Computed values

We ran rev-vdW-DF2 on the reaction EtCpH* → (EtCp)* + H* on Si-terminated NiSi2(111) precovered with 13.0 Si per nm² (1.15 nm² cell, EtCpH: 1-ethylcyclopentadiene) (remark: this method missed its lab check on clean surfaces' barriers; the surface itself rearranges; the barrier may be too high, as the path starts above the reactants' lowest state) and found that its activation barrier relative to the adsorbed reactant is 1.44 eV.
We ran r2SCAN+rVV10//rev-vdW-DF2 on the reaction (CH3)2NNH2* → CH3N(CH2)NH2* + H* on Mo(110) precovered with 2.9 (CH3)3CN per nm² (1.75 nm² cell) (remark: the same calculation in rev-vdW-DF2 missed its lab check on clean surfaces' barriers) and found that its activation barrier relative to the adsorbed reactant is 0.37 eV.
When the decomposition of surface-bound CH3CHI to surface-bound CH2CHI and hydrogen adatom on Cu(111) is calculated with optB88-vdW//rev-vdW-DF2 (remark: the same calculation in rev-vdW-DF2 missed its lab check; only an estimate, as no saddle converged; further bonds break past the saddle), the activation barrier relative to the adsorbed reactant is 1.47 eV.
When splitting of chemisorbed CH3CHCH2N(CH3)CH3 into adsorbed CH3CHCHN(CH3)CH3 and a hydrogen adatom on Al-terminated Ni2Al3(10-11) is calculated with r2SCAN+rVV10//rev-vdW-DF2 (remark: the same calculation in rev-vdW-DF2 missed its lab check), the activation barrier relative to the adsorbed reactant is 1.49 eV.
When SiH4* → SiH3* + H* on Br-precovered, Si-terminated tetragonal WSi2(112) (6.4 Br/nm²) (periodic surface cell of 1.24 square nanometres) is calculated with rev-vdW-DF2 (remark: this method missed its lab check on clean surfaces' barriers; the surface itself rearranges; the layer has a lower arrangement that the search missed), the activation barrier relative to the adsorbed reactant is 0.81 eV.
When the reaction Ni(CH3N(CH3)CH2C(CH3)O)(dmap)* → Ni(dmap)* + CH3N(CH3)CH2C(CH3)O* on Al-terminated NiAl(100) (dmap: 1-dimethylamino-2-propoxide) is calculated with r2SCAN+rVV10//rev-vdW-DF2 (remark: the same calculation in rev-vdW-DF2 missed its lab check; close to its periodic image, so may depend on the cell's size; an earlier saddle may be higher), the activation barrier relative to the adsorbed reactant is 0.61 eV.
When the dissociation step *Ir(CO)3 → *Ir(CO)2 + *CO on the (100) facet of Ir is calculated with optB88-vdW//rev-vdW-DF2 (remark: the same calculation in rev-vdW-DF2 missed its lab check), the activation barrier relative to the adsorbed reactant is 0.10 eV.
We ran optB88-vdW//rev-vdW-DF2 on the reaction Ta(NH2)Cp2* → Ta(NH2)(Cp)* + (Cp)* on N-terminated ε-TaN(10-11) (remark: the same calculation in rev-vdW-DF2 missed its lab check) and found that its activation barrier relative to the adsorbed reactant is 0.24 eV.
When the reaction SiHCl3* → SiHCl2* + Cl* on Si-terminated PtSi(011) (axes b < a < c) precovered with 3.8 CH2CHCH2 per nm² (periodic surface cell of 1.58 square nanometres) is calculated with RPBE//rev-vdW-DF2 (remark: the barrier may be too high, as the path starts above the reactants' lowest state; the layer rearranges into a higher form than its reference, and a lower one may exist; DFT didn't follow the whole path; the reactant is unbound in this method, so this means little), the activation barrier relative to the adsorbed reactant is 2.23 eV.
We ran RPBE//rev-vdW-DF2 on the reaction Ru(cymene)(chd)* → Ru(cyclo[CH2CHCHCHCHCH])(cymene)* + H* on Ru(10-15) precovered with 5.9 NH per nm² (1.69 nm² cell, chd: 1,3-cyclohexadiene, cymene: p-cymene) (remark: the layer rearranges into a higher form than its reference, and a lower one may exist; an adsorbate's ring lies on the surface, and has nearly left its metal; an adsorbed state may be short-lived; the search may have missed a lower arrangement of the layer; the reactant is unbound in this method, so this means little) and found that its activation barrier relative to the adsorbed reactant is 0.34 eV.
When the reaction Rh(EtCp)(cod)* → Rh(cyclo[CH2CH2CHCHCH2CHCHCH])(EtCp)* + H* on Rh(111) precovered with 10.2 H per nm² (1.57 nm² cell, cod: 1,5-cyclooctadiene) is calculated with r2SCAN+rVV10//rev-vdW-DF2 (remark: the same calculation in rev-vdW-DF2 missed its lab check on clean surfaces' barriers; the slab's lower magnetic state isn't used), the activation barrier relative to the adsorbed reactant is 0.56 eV and the ΔE_TS relative to the clean surface (gas-phase reference for both) is 0.06 eV.
When the reaction Al(C2H5)I* → AlI* + C2H5* on Al/Cu-terminated η2-CuAl(001) (axes b < c < a) is calculated with optB88-vdW//rev-vdW-DF2 (remark: the same calculation in rev-vdW-DF2 missed its lab check), the activation barrier relative to the adsorbed reactant is 0.66 eV.
When CH3F* → CH3* + F* on D0₂₃-ZrAl3(110), Al-terminated is calculated with optB88-vdW//rev-vdW-DF2 (remark: the same calculation in rev-vdW-DF2 missed its lab check), the activation barrier relative to the adsorbed reactant is 0.42 eV and the transition-state energy relative to the gas-phase reactant is 0.09 eV.
When the reaction TiCpCl3* → TiCpCl2* + Cl* on Si-terminated C54-TiSi2(111) precovered with 3.3 (Cp) per nm² (periodic surface cell of 1.82 square nanometres) is calculated with r2SCAN+rVV10//rev-vdW-DF2 (remark: the same calculation in rev-vdW-DF2 missed its lab check on clean surfaces' barriers; only an estimate, as no saddle converged), the activation barrier relative to the adsorbed reactant is 1.00 eV and the transition-state energy relative to the gas-phase reactant is 0.33 eV.
When the reaction HF* → F* + H* on Si-terminated ZrSi2(021) (axes c < a < b) is calculated with RPBE//rev-vdW-DF2, the activation barrier relative to the adsorbed reactant is 0.05 eV and the transition-state energy relative to the gas-phase reactant is -0.09 eV.
We ran RPBE//rev-vdW-DF2 on the reaction AlCpCl* → AlCl* + (Cp)* on Al/Cu-terminated θ-CuAl2(101) and found that its activation barrier relative to the adsorbed reactant is 0.40 eV.